At the LAK on r²SCAN geometries level, a Ga atom (bonded to 4 O; 2.64 Å from the defect) at interstitial H (charge -1; as a hydroxyl; nearest metals Ga at 2.4 Å, Ga at 2.6 Å, Ga at 2.6 Å, Ga at 2.7 Å and Ga at 2.8 Å) in Ga2O3 in the amorphous phase (remark: such values missed their lab check; a learned potential made the glass; metals trap two of the electrons; includes a lasting rearrangement of the glass) shows a quadrupole interaction constant C_Q of the ⁷¹Ga nucleus of -8.1 MHz.
At the HSE06 on r²SCAN geometries level, a Ga atom (bonded to 4 O; 3.34 Å from the defect) at interstitial H (charge +1; as a hydroxyl; nearest metals Ga at 2.4 Å, Ga at 2.4 Å, Ga at 2.6 Å, Ga at 2.9 Å and Ga at 2.9 Å) in a-GaZnO (Ga:Zn = 2:1) (remark: such values missed their lab check; a learned potential made the glass; includes a lasting rearrangement of the glass) shows a quadrupole interaction constant C_Q of the ⁷¹Ga nucleus of -18.4 MHz.
At the r2SCAN meta-GGA level, a Ga atom (bonded to 5 O at 1.85 to 1.99 Å) in a-InGaO (In:Ga = 1:5) (non-defective cell, melt-quench realization 6) (remark: such values missed their lab check; a learned potential made the glass) shows a quadrupole interaction constant C_Q of the ⁷¹Ga nucleus of 9.3 MHz and an EFG asymmetry parameter η of 0.75.
According to HSE06 on r²SCAN geometries, a Ga atom (bonded to 4 O; 3.95 Å from the defect) at an O vacancy (charge 0; the missing O was bonded to 1 Ga and 2 Zn; nearest metals Ga at 1.5 Å, Zn at 1.6 Å, Zn at 2.5 Å, Ga at 3.2 Å and Ga at 3.5 Å) in a-GaZnO (Ga:Zn = 5:1) (remark: such values missed their lab check; a learned potential made the glass; the sign means little, as η is near 1) has a quadrupole interaction constant C_Q of the ⁷¹Ga nucleus of 13.3 MHz.
According to LAK on r²SCAN geometries, a Ga atom (bonded to 4 O; 2.70 Å from the defect) at interstitial H (charge +1; as a hydroxyl; nearest metals Ga at 2.3 Å, In at 2.6 Å, In at 2.6 Å, Ga at 2.7 Å and Ga at 2.7 Å) in a-InGaO (In:Ga = 1:2) (remark: such values missed their lab check; a learned potential made the glass) has a quadrupole interaction constant C_Q of the ⁷¹Ga nucleus of -14.1 MHz.
According to r2SCAN meta-GGA, a Ga atom (bonded to 4 O; 3.13 Å from the defect) at an O vacancy holding one H (charge +1; as H on metal; the missing O was bonded to 1 In, 2 Ga and 1 Zn; nearest metals Ga at 1.8 Å, Zn at 2.2 Å, In at 2.4 Å, Ga at 3.1 Å and Zn at 3.5 Å) in amorphous In-Ga-Zn-O (In:Ga:Zn = 2:3:1) (remark: such values missed their lab check; a learned potential made the glass; includes a lasting rearrangement of the glass) has a quadrupole interaction constant C_Q of the ⁷¹Ga nucleus of -23.8 MHz and an EFG asymmetry parameter η of 0.65.
According to LAK on r²SCAN geometries, a Ga atom (neighbours O at 1.91, 1.92, 1.95 and 1.96 Å; H at 1.66 Å; nearest metal Ga at 3.17 Å; 1.66 Å from the defect) at interstitial H (charge -1; as H on metal; nearest metals Ga at 1.7 Å, In at 1.9 Å, Zn at 2.8 Å, Zn at 2.9 Å and Zn at 3.2 Å) in amorphous In-Ga-Zn-O (In:Ga:Zn = 1:1:2) (remark: such values missed their lab check; a learned potential made the glass; usually not the lowest form at this charge) has a quadrupole interaction constant C_Q of the ⁷¹Ga nucleus of -15.7 MHz and an EFG asymmetry parameter η of 0.59.
At the HSE06 on r²SCAN geometries level, a Ga atom (bonded to 4 O; 3.75 Å from the defect) at interstitial H (charge +1; as a hydroxyl; nearest metals Ga at 2.4 Å, Zn at 2.5 Å, In at 2.6 Å, In at 2.8 Å and Zn at 3.4 Å) in amorphous In-Ga-Zn-O (In:Ga:Zn = 1:4:1) (remark: such values missed their lab check; a learned potential made the glass; the sign means little, as η is near 1) shows a quadrupole interaction constant C_Q of the ⁷¹Ga nucleus of -17.6 MHz.